Simulation summary

When PdTi$_2$V (P4/mmm) is calculated with r2SCAN, the distance between the nearest titanium and vanadium atoms is 2.68 Å and the distance between the nearest titanium and palladium atoms is 2.75 Å.